Within r²SCAN, an ordered alloy with B substituting for 1 of 2 Al atoms in AlN (P63mc, hexagonal) (wurtzite phase, neutral AlBN2 cell with P3m1 symmetry, B ordered in complete (0001) layers, under uniaxial tensile stress along [0001]) is found to have a volume change (at 1% tensile strain) of 0.7 %, a volume change (at 2.5% tensile strain) of 1.7 %, a volume change (at 5% tensile strain) of 3.6 %, a volume change (at 7.5% tensile strain) of 5.4 %, a volume change (at 10% tensile strain) of 7.4 % and a volume change (at 12.5% tensile strain) of 9.5 %.
Al (Fm-3m) (in biaxial tension in (111), equal strains in the plane, free along its normal) was studied in r²SCAN, where its volume change (at 12% biaxial strain) equals 14.5 %, its volume change (at 13% biaxial strain) equals 15.5 % and its volume change (at 14% biaxial strain) equals 16.5 %.